First-principles data

gas-phase reaction InMe2(NiPr2) → InMe2 + NiPr2 by PBE0-D3(BJ) => reactant In-N distance to the leaving group 2.040 angstrom, Σ(Wiberg-Mayer bond orders) to the leaving ligand 0.94, relaxed force constant of the bond that breaks 264 N/m, net Bader charge on the leaving group in the reactant -0.55 e, De (frozen fragment geometries) 276 kJ/mol